DFT results

wurtzite AlP, +2% biaxial strain in the (0001) plane by DFT-PBEsol → lowest optical phonon at the zone centre (negative if imaginary) 101.3 cm⁻¹, mean electronic relative permittivity 8.463; vs lab value: unstrained AlP (F-43m): electronic permittivity 7.5 (300 K)